Calculated properties

r2SCAN+rVV10 predicts that the (01-15) surface plane of Ba3LaO4 [No. 166] has a WF of 2.68 eV.

r²SCAN gives the (102) surface plane of Sn2Te3 [No. 62] a surface energy of 0.13 J/m2.

r²SCAN predicts that LuInO3 [No. 185] has a bulk modulus K of 166 GPa.

r²SCAN gives Ni6ZnSn [No. 225] a magnetic moment of 0.23 μB/atom.